Calculated properties

[HSE06 hybrid DFT] Si-I, In(Si)–Feᵢ pair, charge 0, spin 3/2, about C2v symmetry, nucleus: Si with 4 Si at 2.35 to 2.36 Å, 4.57 Å from the atom with the most spin, mean of 2 alike: ∫(ρ↑ − ρ↓) dV over the atom's Voronoi cell = 0.004 electrons, atomic s spin population ρ_s (PAW sphere) = 0.001 electrons, p contribution to the site's PAW-sphere spin magnetisation = 0.003 electrons
[PBEsol on HSE06 geometries] ferroelectric orthorhombic HfO₂, V(O)–V(O) pair, charge -1, spin 1/2, on the O site with 4 Hf at a mean 2.18 Å and the O site with 4 Hf at a mean 2.18 Å, about C1 symmetry, nucleus: Hf with 6 O at 2.03 to 2.20 Å, 3.32 Å from the atom with the most spin (remark: this charge is never the stable one; the electron may be partly the host's own): ∫(ρ↑ − ρ↓) dV over the atom's Voronoi cell = 0.036 electrons
[PBEsol on HSE06 geometries] β-Si3N4 (P63/m), interstitial C, charge +1, spin 1/2, about C1 symmetry, nucleus: Si with 4 N at 1.71 to 1.89 Å, 2.74 Å from the atom with the most spin: ∫(ρ↑ − ρ↓) dV over the atom's Voronoi cell = 0.023 electrons
[PBEsol on HSE06 geometries] wurtzite GaN (P6₃mc), Mn(Ga), charge -1, spin 5/2, about C3v symmetry, nucleus: Mn with 4 N at 2.07 to 2.08 Å, part of the defect and with the most spin: ∫(ρ↑ − ρ↓) dV over the atom's Voronoi cell = 4.344 electrons
[DD-PBE0 on HSE06 geometries] Si₂N₂O (Cmc2₁), Al(Si)–V(N) pair, charge +1, spin 1/2, about C1 symmetry, nucleus: Si with 1 O at 1.59 Å and 2 N at 1.69 to 1.70 Å, with the most spin (remark: this charge is never the stable one; not fully relaxed): ∫(ρ↑ − ρ↓) dV over the atom's Voronoi cell = 0.355 electrons
[PBEsol on HSE06 geometries] 4H-SiC, Cᵢ, 4H polytype, charge 0, spin 1, about Cs symmetry, nucleus: Si with 4 C at 1.85 to 1.89 Å, 5.33 Å from the atom with the most spin, mean of 4 alike: ∫(ρ↑ − ρ↓) dV over the atom's Voronoi cell = 0.016 electrons
[DD-PBE0 on HSE06 geometries] zinc-blende SiGe, Cu(Si), an ordered alloy, charge 0, spin 1/2, about Cs symmetry, nucleus: Si with 4 Ge at 2.39 to 2.41 Å, 6.04 Å from the atom with the most spin, mean of 2 alike (remark: not the lowest state that a search found; not HSE06's ground state; probably depends on the cell's size; a mean over unlike nuclei or directions; sensitive to the k-mesh): ∫(ρ↑ − ρ↓) dV over the atom's Voronoi cell = 0.021 electrons
[r2SCAN on HSE06 geometries] diamond-cubic Ge (Fd-3m), B(Ge)–V(Ge) pair, at the measured lattice, charge 0, spin 1/2, about Cs symmetry, nucleus: Ge with 3 Ge at 2.47 to 2.54 Å, 3.61 Å from the atom with the most spin, mean of 2 alike (remark: sensitive to the k-mesh): ∫(ρ↑ − ρ↓) dV over the atom's Voronoi cell = 0.029 electrons